First-principles data

amorphous SiO2 with 4.1 F/nm², ligand transfer F* + B(CH3)3 → CH3* + BF(CH3)2, which hands CH3 to a top Si atom (originally bonded to 3 O and 1 F), 1.45 nm² cell by r²SCAN+rVV10 (remark: one patch of a glass that a learned potential made; the surface is metastable, as it has a lower form) => new C–Si bond length in the product 1.83 Å